Simulation summary

GGA-PBEsol run on monoclinic Au3AgBa4Sb4 in C2, #5 finished: volume = 30.2 Å³ per atom